Within r²SCAN+rVV10, one N2 molecule in amorphous phase of MgAl2O4 (at one cell's bottleneck, in a ring of 3 Al, 2 Mg and 5 O atoms, centred 1.63 Å from the nearest atom of the undisturbed glass, closest contact N to O 2.28 Å, at the transition state) (remark: a learned potential made the glass; bonds of the glass change; a lower path may be missing) is found to have a Bader charge of the molecule of -0.30 e, a bond length in the molecule of 1.126 Å, a largest displacement of an atom of the glass of 1.81 Å and a strain energy of the glass of 2.92 eV. One H2O molecule in amorphous Y2Si2O7 (at one cell's bottleneck, in a ring of 3 Y, 3 Si and 6 O atoms, centred 1.67 Å from the nearest atom of the undisturbed glass, closest contact H to O 1.72 Å, at the transition state) was studied in r²SCAN+rVV10 (remark: a learned potential made the glass; for the intact gas, which may also react with the glass; a lower path may be missing), where its Bader charge of the molecule equals -0.01 e, its longest bond length in the molecule equals 0.983 Å, its largest displacement of an atom of the glass equals 0.69 Å and its strain energy of the glass equals 1.66 eV.